Calculated properties

* monoclinic ordered Hf0.5Zr0.5Cl4 [P2]: LDA (remark: doubtful: it includes the strain energy of another functional's geometry) mixing energy relative to HfCl4 and ZrCl4 in the P2/c structure -0.086 meV atom⁻¹